Simulation summary

## 2×1-reconstructed Si(001) with all other surface sites terminated by H, reaction GeH3SiH3(g) → GeH2SiH3* + H* (dissociative adsorption) at the two atoms of one dimer (bare Si and bare Si), 2.36 nm² cell
r²SCAN+rVV10 results
TS bond length of the new Ge-Si bond: 3.07 angstrom
TS bond length of the new H-Si bond: 1.60 angstrom
TS bond length of the scissile Ge-H bond: 1.82 angstrom